Task: estimate the harmonic transition-state theory on RPBE//rev-vdW-DF2 result for the reaction Rh(EtCp)(CO)2* → Rh(EtCp)(CO)* + CO* on Rh(111) precovered with 10.2 O per nm² (lateral cell area: 1.57 nm²) (remark: may be too fast, as any rise to the separated fragments isn't counted).
Answer: log10 of the reactive sticking probability at 300 °C, assuming no blocking by the layer -11.3

Task: estimate the harmonic transition-state theory on r²SCAN+rVV10//rev-vdW-DF2 result for the reaction Ti(N(CH3)2)3(Cp)* → Ti(CH3NCH2)(N(CH3)2)2(Cp)* + H* on Si/Ti-terminated C54-TiSi2(131) (axes a < b < c) (remark: the same calculation in rev-vdW-DF2 missed its lab check on barriers; the barrier may be too low, as DFT didn't follow the whole path).
Answer: log10 of the reaction probability per incident gas molecule at 300 °C 0.0

Task: estimate the harmonic transition-state theory on rev-vdW-DF2 result for Ir(CH2CHCH2)(CO)3* → Ir(CH2CHCH)(CO)3* + H* on Ir(111) precovered with 5.6 NH/nm² (lateral cell area: 1.61 nm²) (remark: this method missed its lab check on clean surfaces' barriers; the layer has a lower arrangement that the search missed; the barrier may be far too high, as the path may not begin at the reactant's lowest pose; the layer rearranges into a higher form than its reference, and a lower one may exist; the search may have missed a lower arrangement of the layer; may be too fast, as any rise to the separated fragments isn't counted).
Answer: log10 of the reactive sticking probability at 300 °C, assuming no blocking by the layer 0.0

Task: estimate the harmonic transition-state theory on rev-vdW-DF2 result for the dissociation of surface-bound SiH3OC(CH3)(CHC(CH3)(O)) into surface-bound acetylacetonate (acac) and SiH3 on Ni/Si-terminated NiSi(010) (axes b < a < c) (acac: acetylacetonate) (remark: this method missed its lab check on barriers).
Answer: log10 of the reaction probability per incident gas molecule at 300 °C 0.0

Task: estimate the harmonic transition-state theory on RPBE//rev-vdW-DF2 result for CH3OH* → CH3O* + H* on Ru(0001) with 1.3 hfac ligands per nm² preadsorbed (1.59 nm² cell, hfac: hexafluoroacetylacetonate) (remark: the barrier may be too high, as the path starts above the reactants' lowest state; any barrier to entering the layer is left out).
Answer: log10 of the reactive sticking probability at 300 °C, assuming no blocking by the layer -8.2

Task: estimate the harmonic transition-state theory on RPBE//rev-vdW-DF2 result for the decomposition of AlI3* to AlI2* + I* over Al/Co-terminated CoAl(110) in the presence of coadsorbed CH2CHCH2 (3.3 nm⁻²) (lateral cell area: 0.91 nm²) (remark: the barrier may be too high, as the path starts above the reactants' lowest state; the saddle has no imaginary mode on a rigid slab; may be too fast, as any rise to the separated fragments isn't counted).
Answer: log10 of the reactive sticking probability at 300 °C, assuming no blocking by the layer -20.8

Task: estimate the harmonic transition-state theory on optB88-vdW//rev-vdW-DF2 result for the reaction Si3H8* → SiH3SiHSiH3* + H* on Si-terminated TaSi2(10-12) precovered with 3.9 N(CH3)2 per nm² (1.53 nm² cell) (remark: the same calculation in rev-vdW-DF2 missed its lab check on clean surfaces' barriers; the saddle has no imaginary mode on a rigid slab; the layer rearranges into a higher form than its reference, and a lower one may exist; the saddle is mainly another motion than the bond's breaking).
Answer: log10 of the reactive sticking probability at 300 °C, assuming no blocking by the layer -12.3

Q: What does harmonic transition-state theory on optB88-vdW//rev-vdW-DF2 give for WOCl4(ads) → WCl4(ads) + O(ads) on WSi2(112) (tetragonal, Si termination, H precoverage 7.2 nm⁻²) (lateral cell area: 1.24 nm²) (remark: the same calculation in rev-vdW-DF2 missed its lab check on clean surfaces' barriers; the layer rearranges into a higher form than its reference, and a lower one may exist; any barrier to entering the layer is left out; DFT didn't follow the whole path; may be too fast, as any rise to the separated fragments isn't counted)?
A: The log10 of the reactive sticking probability at 300 °C, assuming no blocking by the layer is -2.8.

Q: What does harmonic transition-state theory on r²SCAN+rVV10//rev-vdW-DF2 give for on-surface decomposition of Mo(N(CH3)2)4* to Mo(N(CH3)2)3* and N(CH3)2* on Mo(321) with an O coverage of 10.8 per nm² (lateral cell area: 1.67 nm²) (remark: the same calculation in rev-vdW-DF2 missed its lab check on clean surfaces' barriers; the barrier may be far too high, as the path may not begin at the reactant's lowest pose; the layer rearranges into a higher form than its reference, and a lower one may exist; may be too fast, as any rise to the separated fragments isn't counted)?
A: The log10 of the reactive sticking probability at 300 °C, assuming no blocking by the layer is 0.0.

Q: What does harmonic transition-state theory on optB88-vdW//rev-vdW-DF2 give for the elementary step MoO2Br2* → MoO2Br* + Br* on the Si termination of Mo3Si(110) at 11.8 nm⁻² O precoverage (lateral cell area: 1.35 nm²) (remark: the same calculation in rev-vdW-DF2 missed its lab check on clean surfaces' barriers; the layer has a lower arrangement that the search missed; the saddle has no imaginary mode on a rigid slab; the surface itself rearranges; the layer rearranges into a higher form than its reference, and a lower one may exist; any barrier to entering the layer is left out)?
A: The log10 of the reactive sticking probability at 300 °C, assuming no blocking by the layer is 0.0.

Task: estimate the harmonic transition-state theory on RPBE//rev-vdW-DF2 result for the elementary step cyclo[C(CH3)(SiI3)CHCHCHCH]* → (MeCp)* + SiI3* on Si-terminated (210) HfSi in the b < c < a axis convention (remark: it probably has a faster way to split; further bonds break past the saddle).
Answer: log10 of the reaction probability per incident gas molecule at 300 °C -6.6

Task: estimate the harmonic transition-state theory on r²SCAN+rVV10//rev-vdW-DF2 result for the reaction SiH2I2* → SiH2I* + I* on Si-terminated tetragonal MoSi2(112) precovered with 4.0 PF3 per nm² (lateral cell area: 1.24 nm²) (remark: the same calculation in rev-vdW-DF2 missed its lab check on clean surfaces' barriers; the layer has a lower arrangement that the search missed; the surface itself rearranges; counts from the reactant's rearranged layer; the top may be too high, as its layer is in a higher form than the reactant's; the search may have missed a lower arrangement of the layer; any barrier to entering the layer is left out; only an estimate, as no saddle converged).
Answer: log10 of the reactive sticking probability at 300 °C, assuming no blocking by the layer -2.2

Task: estimate the harmonic transition-state theory on RPBE//rev-vdW-DF2 result for the reaction AlI3* → AlI2* + I* on Al-terminated θ-CuAl2(001) precovered with 15.7 Al per nm² (lateral cell area: 1.46 nm²) (remark: may be too fast, as any rise to the separated fragments isn't counted).
Answer: log10 of the reaction probability per incident gas molecule at 300 °C 0.0

Task: estimate the harmonic transition-state theory on optB88-vdW//rev-vdW-DF2 result for the elementary step SiHCl3* → SiCl3* + H* on the Si termination of NbSi2(10-12) at 9.1 nm⁻² Cl precoverage (lateral cell area: 1.53 nm²) (remark: the same calculation in rev-vdW-DF2 missed its lab check on clean surfaces' barriers; the layer has a lower arrangement that the search missed; the surface itself rearranges; counts from the reactant's rearranged layer; the top may be too high, as its layer is in a higher form than the reactant's; the search may have missed a lower arrangement of the layer; may include a further rebuilding of the surface; may be too fast, as any rise to the separated fragments isn't counted).
Answer: log10 of the reactive sticking probability at 300 °C, assuming no blocking by the layer -15.9

Q: What does harmonic transition-state theory on r²SCAN+rVV10//rev-vdW-DF2 give for the reaction AlH3(N(CH3)3)* → AlH3* + N(CH3)3* on Al/Sc-terminated Al3Sc(111) precovered with 2.5 (MeCp) per nm² (lateral cell area: 2.03 nm²) (remark: the same calculation in rev-vdW-DF2 missed its lab check on clean surfaces' barriers; the surface itself rearranges; the layer rearranges into a higher form than its reference, and a lower one may exist; may include a further rebuilding of the surface; may be too fast, as any rise to the separated fragments isn't counted)?
A: The log10 of the reactive sticking probability at 300 °C, assuming no blocking by the layer is -1.6.

Q: What does harmonic transition-state theory on r²SCAN+rVV10//rev-vdW-DF2 give for SiH2I2* → SiH2I* + I* on Co-precovered Co/Si-terminated CoSi(100) (20.5 Co/nm²) (lateral cell area: 1.17 nm²) (remark: the same calculation in rev-vdW-DF2 missed its lab check on clean surfaces' barriers; the energy of spin polarization is rev-vdW-DF2's; the slab's lower magnetic state isn't used; further bonds break past the saddle)?
A: The log10 of the reaction probability per incident gas molecule at 300 °C is 0.0.